Computed values

IrMo₂Nb₃ (No. 65)
functional: r2SCAN meta-GGA
volume: 16.5 Å³ per atom

Li₃NaO₄Si (No. 88)
functional: r2SCAN meta-GGA
distance to the next valence band: 0.00 eV